(110)-oriented zinc blende TiC surface (F-43m, cubic), 8.4 Å film; PBE; surface energy per unit area: 1.88 J/m2; vs experiment: TiC (Fm-3m): mean surface energy = 1.19 J/m² (polycrystal)
Ga2PSb (R3m, rhombohedral), neutral antimony vacancy defect (site 1 of 2), 32-atom cell, from the pure elements; PBEsol (remark: doubtful: it includes the strain energy of another functional's geometry); ΔEf: 2.49 eV